Computed values

compound  symmetry  system  functional  remark  result  experimental value
ZnMg2O3  P-3m1  indium on the magnesium site (In_Mg), 1 out of 8  r²SCAN+D4  -  calculated largest E_g near the Fermi energy 2.922 eV; calculated gap between the highest occupied and lowest unoccupied levels 0.000 eV  -
chalcopyrite CuGaS2  I-42d  (110) surface, 9.4 Å film  r²SCAN  doubtful  shortest interatomic contact 2.168 Å  -
gamma-InSe  R3m  sheet, 2-layer slab  PBE0@PBE  -  calculated smallest direct gap 2.312 eV  bulk InSe (rhombohedral, R3m): smallest direct gap 1.35 eV
HfTiO4  P-421m  (100) surface, 7.1 Å film  PBE  -  CBM depth below vacuum 4.98 eV  -
Cu9NiPt2  P4/mmm  -  PBEsol  doubtful  D(E) averaged from about 0.4 eV below to about 0.4 eV above E_F 0.476 states/eV per atom  -
AlSc2Mg  -  (110) film, approximately 7 Å thick, with Ag on the outermost Mg sites  PBEsol  -  work function 3.82 eV  -
GeO  P4/nmm  -  rVV10  -  volume per atom 15.0 A^3/atom  -
wurtzite AlP  P6_3mc  (11-20) face, 9.7 Å thick film  PBEsol  -  γ_surf 0.91 J/m²  -